First-principles data

Formula, Space group, Functional, Result, experiment
AlH2SICl2, P21, r2SCAN+rVV10, density ρ 2.60 g/cm³; energy relative to the most stable decomposition products -10 meV/atom; cohesion energy 3.16 eV atom⁻¹, -
garnet-type Ca3Sc2Ge3O12, -, r2SCAN, density ρ 4.21 g/cm³; energy relative to the most stable decomposition products -67 meV/atom; cohesion energy 5.94 eV atom⁻¹, -
MoO3, Ama2, r2SCAN+U, density ρ 3.76 g/cm³, "MoO3 (molybdite, Pnma): density = 4.72 g/cm³ (calculated from X-ray cell)"
MnBe2, Fd-3m, r2SCAN, density ρ 4.30 g/cm³; energy relative to the most stable decomposition products -119 meV/atom; cohesion energy 3.85 eV atom⁻¹; density of states at the Fermi level 0.19 per eV per atom, MnBe2 (P63/mmc): density = 4.494 g/cm³ (X-ray density)
KBa5Bi6O18, P3, r2SCAN, density ρ 7.71 g/cm³; energy relative to the most stable decomposition products 2 meV/atom; cohesion energy 4.41 eV atom⁻¹; density of states at the Fermi level 0.11 per eV per atom, -
CoMn3N4, No. 139, r2SCAN, density ρ 6.61 g/cm³; cohesion energy 4.58 eV atom⁻¹; density of states at the Fermi level 0.279 per eV per atom, -
Mg3Ni4O8, No. 1, r2SCAN+U, density ρ 5.08 g/cm³; energy relative to the most stable decomposition products 49 meV/atom, -
B2 VTc, -, PBEsol, density ρ 9.26 g/cm³; density of states at the Fermi level 0.35 per eV per atom, -